Task: estimate the a mean-field microkinetic model on rev-vdW-DF2 (worse than guessing on published processes) result for thermal ALD of Mo on Mo(110) from MoHCp(CO)3, then chd (doses: 10 Pa for 2 s then 100 Pa for 10 s, with 5 s purges, chd: 1,3-cyclohexadiene) (remark: this model missed its lab check; the model has no sink for the precursor's carbon, so any that stays limits growth; no growth of Mo, with solid C favoured; that may be false, as this functional puts deposition too far uphill; not yet steady).
Answer: net per-cycle Mo growth at 200 °C 0.00 atoms/nm²

Task: estimate the ωB97M-V//ωB97X-D3(BJ) result for the gas-phase dissociation AlBr3(NCMe) → AlBr2(NCMe) + Br (NCMe: acetonitrile) (remark: not checked against measurements).
Answer: bond strength (BDE, 0 K) 4.56 eV

Task: estimate the r2SCAN meta-GGA result for dysprosium-doped tetragonal ZrO$_{2}$ (space group P42/nmc) with Dy on 6.25% of its cation sites and compensating vacancies on 1.56% of its O sites (zero stress, one Zr$_{30}$Dy$_{2}$O$_{63}$ special quasirandom structure (SQS)) (remark: not checked against measurements; 4f levels left out).
Answer: calculated band gap E$_{g}$ (counting any defect levels) 4.5 eV

Q: What does RPBE-D3//r2SCAN+rVV10 give for a substrate-free MoS$_{2}$ monolayer with sulfur vacancies on 1/16 of its top-face S sites and adsorbed ZrCl$_{4}$ (intact molecule, surface coverage 0.72 nm^-2) (remark: not checked against measurements)?
A: The adsorption energy E$_{ads}$ (negative = exothermic) is -0.57 eV.